MnHfCl6 in R-3 by r²SCAN with spin–orbit coupling => orbital contribution to the Mn magnetic moment with spins oriented along the c axis 0.004 Bohr magnetons, orbital magnetic moment of manganese with spins along the a axis 0.004 Bohr magnetons
CoLa4LiO8 in Cmmm by r²SCAN with spin–orbit coupling => orbital magnetic moment of cobalt with spins along the a axis 0.081 Bohr magnetons
Cu2Pd3Fe in P4/mmm by r²SCAN with spin–orbit coupling => orbital contribution to the Fe magnetic moment with spins oriented along the c axis 0.054 Bohr magnetons, orbital magnetic moment of iron with spins along the a axis 0.042 Bohr magnetons
SrMnIn4 in Cmcm by r²SCAN with spin–orbit coupling => orbital contribution to the Mn magnetic moment with spins oriented along the c axis 0.007 Bohr magnetons, orbital magnetic moment of manganese with spins along the b axis 0.018 Bohr magnetons
Fe3Zn in P2/m by r²SCAN with spin–orbit coupling => orbital moment of Zn with magnetisation in the [0.09 0 1] direction -0.002 Bohr magnetons, orbital magnetic moment of zinc with spins along the b axis -0.002 Bohr magnetons
AuCoY2 in P4/mmm by r²SCAN with spin–orbit coupling => orbital contribution to the Y magnetic moment with spins oriented along the c axis -0.008 Bohr magnetons, orbital moment μL of Y with magnetisation parallel to [110] -0.002 Bohr magnetons, orbital moment μL of Co with magnetisation parallel to [110] 0.081 Bohr magnetons
Ga3FeSc2 in P6_3/mmc by r²SCAN with spin–orbit coupling => orbital moment μL of Sc with magnetisation parallel to [120] -0.006 Bohr magnetons, orbital magnetic moment of iron with spins along the a axis 0.059 Bohr magnetons
CuCrV4O12 in C2 by r²SCAN with spin–orbit coupling => orbital moment of Cu with magnetisation in the [−0.13 0 1] direction 0.005 Bohr magnetons, orbital moment of Cr with magnetisation in the [−0.13 0 1] direction -0.028 Bohr magnetons
IrNi9Mn2 in P4/mmm by r²SCAN with spin–orbit coupling => orbital contribution to the Mn magnetic moment with spins oriented along the c axis 0.014 Bohr magnetons, orbital contribution to the Ir magnetic moment with spins oriented along the c axis 0.178 Bohr magnetons, orbital magnetic moment of manganese with spins along the a axis 0.015 Bohr magnetons, orbital magnetic moment of iridium with spins along the a axis 0.201 Bohr magnetons
La2CoIr4P3 in P-4m2 by r²SCAN with spin–orbit coupling => orbital contribution to the La magnetic moment with spins oriented along the c axis -0.008 Bohr magnetons, orbital magnetic moment of lanthanum with spins along the a axis -0.004 Bohr magnetons, orbital magnetic moment of cobalt with spins along the a axis 0.071 Bohr magnetons
double perovskite OsCrSr2O6 in R-3 by r²SCAN with spin–orbit coupling => orbital contribution to the Os magnetic moment with spins oriented along the c axis -0.090 Bohr magnetons, orbital magnetic moment of osmium with spins along the a axis -0.084 Bohr magnetons
ordered LaCoSn0.5Si0.5 in P4mm by r²SCAN with spin–orbit coupling => orbital contribution to the Si magnetic moment with spins oriented along the c axis -0.002 Bohr magnetons, orbital magnetic moment of silicon with spins along the a axis 0.002 Bohr magnetons